Simulation summary

Crystal, Symmetry, Functional, Lattice constant a [Å], Lattice constant c [Å]
CuNiAlF₆, #150, PBE+U, 8.729, 4.708